{"compound": "antiperovskite Sc3InN", "space_group": "Pm-3m", "system": "(111) surface, ending in N over Sc3In", "method": "r²SCAN", "E_vac − EF [eV]": 4.5}
{"compound": "monoclinic AsS2", "space_group": "C2", "method": "r2SCAN+rVV10", "layer thickness z_max − z_min from atomic coordinates [Å]": 2.77, "repeat distance per layer in the bulk [Å]": 4.77, "shortest interlayer contact distance d_min [Å]": 3.28}
{"compound": "tetragonal Zn3P2S8", "space_group": "P-4n2", "system": "point defect V_Zn, site 2a at 0 0 0", "method": "r2SCAN with HSE06 band edges", "remark": "further charges may be stable", "number of unpaired electrons in the 0 charge state": 0.00, "number of unpaired electrons in the -1 charge state": 1, "number of unpaired electrons in the -2 charge state": 0.00}
{"compound": "orthoferrite YFeO3", "system": "(100)-oriented surface, top layer 2 O, then Y", "method": "r2SCAN+U", "m_loc of the uppermost Fe sites [μ_B]": 3.77}
{"compound": "rhombohedral Tl3SbS3", "space_group": "R3m", "system": "point defect V_S", "method": "r2SCAN+rVV10 with HSE06 band edges", "remark": "further charges may be stable", "transition level ε(+2/+1) measured from the VBM [eV]": 0.73, "transition level ε(+2/+1) measured down from the CBM [eV]": 1.20, "transition level ε(+1/0) measured from the VBM [eV]": 1.01, "donor ionization energy (+1/0) [eV]": 0.93}
{"compound": "hexagonal Zr2NiP2", "space_group": "P63/mmc", "system": "(0001)-oriented surface, top layer Zr, then P", "method": "r²SCAN", "E_vac − EF [eV]": 4.0}
{"compound": "GaTeCl", "space_group": "Pnnm", "system": "self-trapped electron", "method": "r2SCAN+rVV10", "remark": "no self-trapped carrier was found", "energy gain upon self-trapping [eV]": 0.00}
{"compound": "orthorhombic ordered Zr0.5Ti0.5", "space_group": "Amm2", "system": "(011)-oriented surface, top layer Ti, then Ti and Zr", "method": "r²SCAN", "E_vac − EF [eV]": 3.5}
{"compound": "Sr2MgWO6", "space_group": "I4/m", "system": "Al on Mg's site, in the growth that favours it most", "method": "r2SCAN with HSE06 band edges", "remark": "further charges may be stable", "defect formation energy at the valence band maximum (q = +1) [eV]": -3.51, "defect formation energy at the valence band maximum (q = 0) [eV]": 0.33}
{"compound": "triclinic BaSi7P10", "space_group": "P1", "system": "point defect V_P, site 1a at 0.54 0.17 0.91", "method": "r2SCAN with HSE06 band edges", "zero-phonon line for hole capture in charge state 0 [eV]": 0.74, "lattice reorganization energy λ (h⁺ capture, initial q = 0) [eV]": 0.23, "average phonon energy for hole capture in charge state 0 [meV]": 34, "lower bound on the HR factor for hole capture at charge 0": 6.7, "classical barrier ΔEb for non-radiative hole capture in the 0 charge state [eV]": 0.28, "luminescence peak if a centre of charge 0 captures a hole radiatively [eV]": 0.51}
{"compound": "MgCd7Te8", "space_group": "F-43m", "system": "(110) surface, ending in MgCd3Te4 over Cd4Te4, from the bulk band edges", "method": "HSE06", "CBM depth below vacuum [eV]": 4.1}
{"compound": "löllingite (iron diarsenide)", "system": "(010)-oriented surface, top layer As, then Fe, from the bulk band edges", "method": "HSE06", "ionization potential [eV]": 5.8}